Calculations on the (001) facet of Sr2GaSi (Amm2) with the study of adsorption in BEEF-vdW (on RPBE's structures) yield a BEEF-vdW ensemble standard deviation of the CO adsorption energy of 0.22 eV.
Calculations on the (410) facet of Pt2Ge3 (Pnma) with the study of adsorption in BEEF-vdW (on RPBE's structures) yield a BEEF-vdW ensemble standard deviation of the CO adsorption energy of 0.16 eV.
With the study of adsorption in BEEF-vdW (on RPBE's structures), we obtain for the (01-18) facet of Zr4CN3 (R-3m) a BEEF-vdW ensemble standard deviation of the CO adsorption energy of 0.20 eV.
With the study of adsorption in BEEF-vdW (on RPBE's structures), we obtain for the (100) facet of rock salt zirconium nitride (Fm-3m) (slab: large) a BEEF-vdW ensemble standard deviation of the CO adsorption energy of 0.17 eV.
Calculations on the (001) facet of Y4Pt3Ga (Pmm2) with the study of adsorption in BEEF-vdW (on RPBE's structures) yield a BEEF-vdW ensemble standard deviation of the CO adsorption energy of 0.20 eV.
With the study of adsorption in BEEF-vdW (on RPBE's structures), we obtain for the (110) facet of half-Heusler TiPdSn (F-43m) (slab: large) a BEEF-vdW ensemble standard deviation of the CO adsorption energy of 0.17 eV.